With PBE0-D3(BJ)//ωB97X-D3(BJ), we obtain for the gas-phase reaction Si(CH3)2(N(CH3)2)2 + cyclo[CH2SiH2CH2SiH2] → Si(CH3)2(N(CH3)2)(CH2SiH2CH2SiH2N(CH3)2) (second reactant: a molecular model of a carbosilane ring of two Si; surface modeled: a low-k organosilicate) (remark: not checked against measurements) an activation enthalpy ΔH‡ at 298 K for the singlet pathway from isolated reactants of 145.7 kJ/mol. With PW6B95-D3(BJ)//ωB97X-D3(BJ), we obtain for the gas-phase protolysis Pt(CH3)2(CO)2 + HCl → Pt(CH3)Cl(CO)2 + CH4 (remark: the same calculation in ωB97M-V missed its lab check on activation energies) an activation enthalpy ΔH‡ at 298 K for the singlet pathway from isolated reactants of 83.1 kJ/mol. With PW6B95-D3(BJ)//ωB97X-D3(BJ), we obtain for the gas-phase silylation TiCpCl3 + SiH4 → Ti(SiH3)Cl3 + CpH (remark: not checked against measurements) an activation enthalpy ΔH‡ at 298 K for the singlet pathway from isolated reactants of 258.4 kJ/mol. Calculations on the gas-phase reaction TeH(OSiMe3) → Te + SiMe3(OH) with ωB97M-V//PBE0-D3(BJ) (remark: not checked against measurements; the products need a change of spin) yield a single-step barrier height in enthalpy at 298 K of 170.9 kJ/mol, an activation Gibbs energy ΔG‡ at 298 K and 1 bar for a single step of 172 kJ/mol, an activation Gibbs energy ΔG‡ at 500 K and 1 bar for a single step of 174 kJ/mol and an activation Gibbs energy ΔG‡ at 700 K and 1 bar for a single step of 175 kJ/mol. Calculations on the gas-phase reaction ZrCl3(NMe2) → ZrHCl3 + MeN=CH2 with ωB97M(2)//PBE0-D3(BJ) (remark: not checked against measurements; the saddle lies below the separated products) yield a single-step barrier height in enthalpy at 298 K of 188.5 kJ/mol. Calculations on the gas-phase ligand exchange SiHCl3 + SiH3N(CH3)2 → SiHCl2N(CH3)2 + SiH3Cl with ωB97M-V//ωB97X-D3(BJ) (remark: not checked against measurements; part of the path wasn't followed, so the barrier may be higher) yield an activation enthalpy ΔH‡ at 298 K for the singlet pathway from isolated reactants of 44.8 kJ/mol. Calculations on the gas-phase reaction cyclo[CH2CH2CH2CH2CH2CH2CH2CH2] → cyclo[CH2CH2CH2CH2CH2CH2CHCH] + H2 with r²SCAN+rVV10//PBE0-D3(BJ) (remark: the same calculation in ωB97M-V missed its lab check on main-group barriers) yield an activation enthalpy of an individual reaction step at 298 K of 460.2 kJ/mol. Calculations on gas-phase ligand exchange between GeCl4 and AlI3 to form GeCl3I and AlClI2 with PW6B95-D3(BJ)//ωB97X-D3(BJ) (remark: not checked against measurements) yield an activation enthalpy ΔH‡ at 298 K for the singlet pathway from isolated reactants of 24.3 kJ/mol. Calculations on the gas-phase reaction CH3C(NH)NH2 → CH3CN + NH3 with ωB97M-V//PBE0-D3(BJ) (remark: this method missed its lab check on main-group barriers) yield an activation enthalpy of an individual reaction step at 298 K of 263.0 kJ/mol. Calculations on the gas-phase oxidative addition Mo(CH2CHCH2)Cp(CO) + SiH2Cl2 → Mo(CH2CHCH2)(SiH2Cl)CpCl(CO) with ωB97M-V//ωB97X-D3(BJ) (remark: this method missed its lab check on activation energies; part of the path wasn't followed, so the barrier may be higher) yield an activation enthalpy ΔH‡ at 298 K for the singlet pathway from isolated reactants of -26.2 kJ/mol. Calculations on the gas-phase reaction Al(CH3)BrCl → AlCl + CH3Br with r²SCAN-D4//PBE0-D3(BJ) (remark: the same calculation in ωB97M-V missed its lab check on main-group barriers; the program warned about an electronic state) yield an activation enthalpy of an individual reaction step at 298 K of 400.8 kJ/mol. Calculations on the gas-phase ligand exchange Ru(Me-amd)2(CO)2 + SiH2Cl2 → Ru(Me-amd)Cl(CO)2 + SiH2ClN(C(CH3)(NCH3))(CH3) (Me-amd: N,N'-dimethylacetamidinate) with r²SCAN-D4//ωB97X-D3(BJ) (remark: not checked against measurements; the saddle lies below the separated products) yield an activation enthalpy ΔH‡ at 298 K for the singlet pathway from isolated reactants of 12.6 kJ/mol. Calculations on the gas-phase silylation AlH(CH3)2 + Si2Cl6 → AlH(SiCl3)(CH3) + SiCl3CH3 with PW6B95-D3(BJ)//ωB97X-D3(BJ) (remark: not checked against measurements) yield an activation enthalpy ΔH‡ at 298 K for the singlet pathway from isolated reactants of 74.3 kJ/mol. Calculations on the gas-phase reaction Al(dmap)I2 → Al(CH3N(CH2)CH3)I2 + CH3CHO (dmap: 1-dimethylamino-2-propoxide) with ωB97M-V//PBE0-D3(BJ) (remark: this method missed its lab check on main-group barriers; the saddle lies below the separated products) yield an activation enthalpy of an individual reaction step at 298 K of 260.8 kJ/mol. Calculations on the gas-phase reaction Pb(NMe2)2 → PbH(NMe2) + MeN=CH2 with PBE0-D3(BJ) (remark: not checked against measurements) yield a single-step barrier height in enthalpy at 298 K of 125.0 kJ/mol and a ΔS^‡ for one step at 298 K, 1 bar of 4 J/(mol K). With r²SCAN-D4//PBE0-D3(BJ), we obtain for the gas-phase reaction ZrI4 + NH3 → ZrI3(NH2) + HI (remark: not checked against measurements; the saddle lies below the separated products; the barrier from the reactants' complex may be much higher) a ΔH‡ (298 K), one step, relative to separated reactants of 62.0 kJ/mol. With ωB97M-V//ωB97X-D3(BJ), we obtain for the gas-phase protolysis Ru(C2H5)Cp(CO)2 + N2H4 → Ru(NH2NH)(C2H5)(CO)2 + CpH (remark: this method missed its lab check on activation energies; the saddle lies below the separated products; part of the path wasn't followed, so the barrier may be higher) an activation enthalpy ΔH‡ at 298 K for the singlet pathway from isolated reactants of 109.1 kJ/mol. With rev-vdW-DF2//PBE0-D3(BJ), we obtain for the gas-phase reaction cyclo[C(CH3)(SiI3)CHCHCHCH] → cyclo[C(CH2)CHCHCHCH] + SiHI3 (remark: the same calculation in ωB97M-V missed its lab check on main-group barriers) an activation enthalpy of an individual reaction step at 298 K of 279.8 kJ/mol. Calculations on the gas-phase reaction Ni(EtCp)2 + H2O → Ni(EtCp)(OH) + EtCpH with ωB97M-V//PBE0-D3(BJ) (remark: not checked against measurements; the saddle lies below the separated products; the barrier from the reactants' complex may be much higher) yield a ΔH‡ (298 K), one step, relative to separated reactants of 94.2 kJ/mol, a Gibbs free energy of activation at 298 K and 1 bar (one step, relative to separated reactants) of 140 kJ/mol, a Gibbs free energy of activation at 500 K and 1 bar (one step, relative to separated reactants) of 172 kJ/mol and a Gibbs free energy of activation at 700 K and 1 bar (one step, relative to separated reactants) of 204 kJ/mol. Calculations on the gas-phase silylation SiH2Cl2 + Si2Cl6 → SiH2ClSiCl3 + SiCl4 with PW6B95-D3(BJ)//ωB97X-D3(BJ) (remark: not checked against measurements) yield an activation enthalpy ΔH‡ at 298 K for the singlet pathway from isolated reactants of 242.4 kJ/mol. With r²SCAN-D4//PBE0-D3(BJ), we obtain for the gas-phase reaction AlEt2Cl + HF → AlEtFCl + C2H6 (remark: not checked against measurements; the reactants first form a complex; the barrier from the reactants' complex may be much higher) a ΔH‡ (298 K), one step, relative to separated reactants of -36.0 kJ/mol. With PBE0-D3(BJ), we obtain for the gas-phase reaction Hf(OMe)4 + NH3 → Hf(NH2)(OMe)3 + MeOH (remark: not checked against measurements; the saddle lies below the separated products; the barrier from the reactants' complex may be much higher) a ΔH‡ (298 K), one step, relative to separated reactants of 30.4 kJ/mol and an activation entropy ΔS‡ at 298 K and 1 bar, elementary step, referenced to the isolated reactants of -144 J/(mol K). Calculations on the gas-phase reaction SbH2(iBu) → SbH3 + Me2C=CH2 with CCSD(T)//PBE0-D3(BJ) (remark: not checked against measurements) yield a single-step barrier height in enthalpy at 298 K of 231.1 kJ/mol. With ωB97M(2)//PBE0-D3(BJ), we obtain for the gas-phase reaction TaF4(OtBu) → TaF4(OH) + Me2C=CH2 (remark: not checked against measurements) a single-step barrier height in enthalpy at 298 K of 145.8 kJ/mol.